formula & symmetry & system & theory & remark & result \\
\hline
niobium molybdenum silicide NbMo₂Si₆ & C222, orthorhombic & - & DFT-HSE06 & - & V/N 13.6 Å3/atom \\
infinite-layer CaCuO₂ & - & - & DFT-r2SCAN & - & V/N 11.6 Å3/atom \\
KHClI & Pm & at 4 GPa & DFT-PBEsol & without LO-TO splitting & top zone-centre optical mode 1197 cm-1 \\
aluminum nitride (AlN) & P4₂/mnm, tetragonal & +3% uniaxial strain along [110], other dimensions held & SCAN & - & strain energy Es 10.58 meV atom⁻¹; applied uniaxial stress (σ > 0 for tension) 10.50 GPa \\
calcium strontium tantalum oxide Ca₃SrTa₂O₉ & P6₃/m, hexagonal & - & DFT-HSE06 & - & computed VBM–CBM gap 6.23 eV \\
CaMgAsCl & R-3m, rhombohedral & - & DD-r²SCANH+SOC & - & computed minimum direct energy gap 4.060 eV \\
Na₂HgSiS₄ & I-42m, tetragonal & -3% uniaxial strain along [110] & DFT-HSE06 & - & computed minimum direct energy gap 2.829 eV; strain energy Es 4.615 meV atom⁻¹; applied uniaxial stress (σ > 0 for tension) -2.044 GPa \\
Mg2Zn3Se5 & R3m & - & MACE-MPA-0 (machine-learned potential) & - & lowest optical phonon frequency at Γ (imaginary shown as negative) 35.30 cm-1 \\
Al3PAsSb & C2221 & at 1.5 GPa & DFT-PBEsol & - & computed minimum direct energy gap 1.099 eV \\
Ir₂RhPt intermetallic & I-4m2, tetragonal & - & SevenNet-0 (machine-learned potential) & - & lowest optical phonon frequency at Γ (imaginary shown as negative) 66.20 cm-1 \\
In₃GaBNP₄ & Cm, monoclinic & - & DFT-PBEsol & - & electronic density of states near the Fermi level (within about 0.4 eV) 0.049 states/eV per atom; excess enthalpy over a mechanical mixture of Cm Ga₄BNP₄ and Cm In₄BNP₄ 5.963 meV atom⁻¹ \\
Al4P2AsSb & R3m & - & PET-OMat-S (machine-learned potential) & - & G_VRH 35.39 GPa; Young's modulus E in the Hill approximation 90.09 GPa; elastic constant C11 115.7 GPa; elastic constant C12 39.20 GPa; elastic constant C13 37.26 GPa; elastic constant C33 137.6 GPa \\
Ti6Ga2BC & C2/m & - & MS-PBEl & doubtful: it includes the strain energy of another functional's geometry & E_form -0.60 eV/atom \\
RbSrCO3F & P-6m2 & +1% biaxial strain in the (10-10) plane & DFT-r2SCAN & - & lowest optical phonon frequency at Γ (imaginary shown as negative) 84.88 cm-1; ⟨ε∞⟩ 2.297; directionally averaged long-wavelength refractive index 1.516 \\
ScPt₂Zn₃ intermetallic & P6/mmm, hexagonal & +0.5% biaxial strain in the (0001) plane & DFT-PBEsol & - & lowest optical phonon frequency at Γ (imaginary shown as negative) 35.65 cm-1 \\
MnPb₂ intermetallic & I4/mcm, tetragonal & on the lattice of MnSn2 & DFT-PBEsol & - & total magnetic moment per atom 0.74 μB per atom \\